PBE0-D3(BJ)//ωB97X-D3(BJ) run on gas-phase dissociative ionization e⁻ + SiF3(Me-amd) → SiF3⁺ + Me-amd + 2 e⁻, Me-amd: N,N'-dimethylacetamidinato (remark: not checked against measurements) finished: 0 K thermochemical threshold energy = 13.81 eV
B2GP-PLYP-D3(BJ)//ωB97X-D3(BJ) run on e + RuF → Ru+ + F- + e (ion-pair production, gas phase) (remark: not checked against measurements; an atom's spin-orbit lowering may be too small) finished: 0 K thermochemical threshold energy = 8.06 eV
PBE0-D3(BJ)//ωB97X-D3(BJ) run on I-atom loss on electron ionization of gaseous InI3 (products: InI2⁺ + I + 2 e⁻) (remark: not checked against measurements) finished: 0 K thermochemical threshold energy = 9.95 eV
PBE0-D3(BJ)//ωB97X-D3(BJ) run on gas-phase ion-pair formation e⁻ + Zn(nPr) → Zn⁺ + nPr⁻ + e⁻ (remark: not checked against measurements) finished: 0 K thermochemical threshold energy = 9.99 eV
B2GP-PLYP-D3(BJ)//ωB97X-D3(BJ) run on Cl-atom loss on electron ionization of gaseous BCl(NH2) (products: B(NH2)⁺ + Cl + 2 e⁻) (remark: not checked against measurements) finished: 0 K thermochemical threshold energy = 12.61 eV
B2GP-PLYP-D3(BJ)//ωB97X-D3(BJ) run on gas-phase dissociative electron attachment e⁻ + ZnEt(OEt) → ZnEt + OEt⁻ (remark: not checked against measurements) finished: 0 K thermochemical threshold energy = 2.07 eV
CCSD(T)//ωB97X-D3(BJ) run on F-atom loss on electron ionization of gaseous WF4 (products: WF3⁺ + F + 2 e⁻) (remark: not checked against measurements; a ground state's spin is unsure) finished: 0 K thermochemical threshold energy = 13.96 eV
PBE0-D3(BJ)//ωB97X-D3(BJ) run on the gas-phase dissociative ionization e⁻ + WHF2 → WHF⁺ + F + 2 e⁻ (remark: not checked against measurements; a ground state's spin is unsure) finished: 0 K thermochemical threshold energy = 14.10 eV
PBE0-D3(BJ)//ωB97X-D3(BJ) run on the gas-phase dissociative ionization e⁻ + SnF(NH2)2 → SnF(NH2)⁺ + NH2 + 2 e⁻ (remark: not checked against measurements) finished: 0 K thermochemical threshold energy = 10.15 eV
B2GP-PLYP-D3(BJ)//ωB97X-D3(BJ) run on F-atom loss on electron ionization of gaseous SiF3(NH3) (products: SiF2(NH3)⁺ + F + 2 e⁻) (remark: not checked against measurements) finished: 0 K thermochemical threshold energy = 12.19 eV
PBE0-D3(BJ)//ωB97X-D3(BJ) run on gas-phase ion-pair formation e⁻ + MoCpH(CO)2 → MoCpH(CO)⁻ + CO⁺ + e⁻ (remark: not checked against measurements; a ground state's spin is unsure) finished: 0 K thermochemical threshold energy = 14.87 eV
B2GP-PLYP-D3(BJ)//ωB97X-D3(BJ) run on the gas-phase ion-pair formation e⁻ + MoO2F2 → MoO2F⁺ + F⁻ + e⁻ (remark: not checked against measurements) finished: 0 K thermochemical threshold energy = 11.64 eV
B2GP-PLYP-D3(BJ)//ωB97X-D3(BJ) run on gas-phase dissociative ionization e⁻ + AlCl(OiPr) → Al(OiPr)⁺ + Cl + 2 e⁻ (remark: not checked against measurements) finished: 0 K thermochemical threshold energy = 11.42 eV
PBE0-D3(BJ)//ωB97X-D3(BJ) run on gas-phase dissociative ionization e⁻ + SiH(NEt2)2 → Si(NEt2)2⁺ + H + 2 e⁻ (remark: not checked against measurements) finished: 0 K thermochemical threshold energy = 8.90 eV
r2SCAN-D4//ωB97X-D3(BJ) run on gas-phase ion-pair formation e⁻ + AlH(NEt2) → AlH⁻ + NEt2⁺ (rearranged) + e⁻ (remark: not checked against measurements) finished: 0 K thermochemical threshold energy = 7.41 eV
PBE0-D3(BJ)//ωB97X-D3(BJ) run on gas-phase dissociative electron attachment e⁻ + NiCl2(cod) → NiCl(cod) + Cl⁻, cod: 1,5-cyclooctadiene (remark: not checked against measurements) finished: 0 K thermochemical threshold energy = -0.83 eV